{"compound": "Pr₂(HPO₃)₃·H₂O", "space_group": "P2₁/c", "system": "nitrogen dopant on an oxygen site (NO), site 4e at 0.34 0.12 0.8, in equilibrium with the phases into which the crystal would decompose", "method": "r²SCAN with HSE06 band edges", "formation energy in the +1 charge state with the Fermi level at the valence band maximum [eV]": 1.13, "formation energy in the 0 charge state with the Fermi level at the valence band maximum [eV]": 3.33, "formation energy in the -1 charge state with the Fermi level at the valence band maximum [eV]": 6.65}